Simulation summary

Crystal; Case; Functional; Remark; Equilibrium defect charge state across the full band gap of In0.5Ga0.5As [e]
As dangling bond (backed by one Al, one Ga and one In) with Se in place of the As near the interface of Al2O3 on As-terminated In0.5Ga0.5As(001); in In0.5Ga0.5As, 0.8 Å from the lower As-terminated In0.5Ga0.5As(001)/Al2O3 interface (no. 2); r2SCAN; "one site in one model; shallow levels aren't counted"; 0.00